DFT results

At the DFT-HSE06 level, Cs2RbCrF6 (#225) shows a net magnetic moment μ of 0.30 Bohr magnetons per atom.